wurtzite ZnO (P6<sub>3</sub>mc), manganese replacing zinc (Mn<sub>Zn</sub>), charge +2, spin 3/2, about Cs symmetry, nucleus: Mn with 4 O at 1.77 to 1.82 Å, part of the defect and with the most spin | DD-PBE0 on HSE06 geometries (remark: not checked against measurements) | quadrupole coupling eQVzz/h of ⁵⁵Mn 72.4 MHz
monoclinic HfO<sub>2</sub>, manganese replacing hafnium (Mn<sub>Hf</sub>), charge -1, spin 2, about C1 symmetry, nucleus: Mn with 6 O at 1.88 to 2.26 Å, part of the defect and with the most spin | r2SCAN on HSE06 geometries (remark: not checked against measurements) | quadrupole coupling eQVzz/h of ⁵⁵Mn -50.3 MHz
InGaZnO<sub>4</sub> (P2/m), manganese replacing gallium (Mn<sub>Ga</sub>), Ga and Zn ordered in rows, charge +1, spin 3/2, about Cs symmetry, nucleus: Mn with 5 O at 1.78 to 2.02 Å, part of the defect and with the most spin | DD-PBE0 on HSE06 geometries (remark: not checked against measurements) | quadrupole coupling eQVzz/h of ⁵⁵Mn 40.2 MHz
diamond cubic Si (Fd-3m), Mn on Si's site, charge -1, spin 2, about Cs symmetry, nucleus: Mn with 4 Si at 2.43 to 2.47 Å, part of the defect and with the most spin | r2SCAN on HSE06 geometries (remark: not checked against measurements; may be spin-contaminated) | quadrupole coupling eQVzz/h of ⁵⁵Mn 63.2 MHz
β-Ga<sub>2</sub>O<sub>3</sub> (C2/m), manganese replacing gallium (Mn<sub>Ga</sub>), charge +1, spin 3/2, on the Ga site with 6 O at a mean 2.00 Å, about Cs symmetry, nucleus: Mn with 6 O at 1.87 to 1.97 Å, part of the defect and with the most spin | HSE06 (remark: not checked against measurements) | quadrupole coupling eQVzz/h of ⁵⁵Mn 8.94 MHz | field-gradient asymmetry η 0.85
4H-SiC, manganese replacing silicon (Mn<sub>Si</sub>), 4H polytype, charge 0, spin 3/2, on the hexagonal site of Si, about C3v symmetry, nucleus: Mn with 4 C at 1.96 to 2.00 Å, part of the defect and with the most spin | DD-PBE0 on HSE06 geometries (remark: not checked against measurements; may be spin-contaminated) | quadrupole coupling eQVzz/h of ⁵⁵Mn -91.6 MHz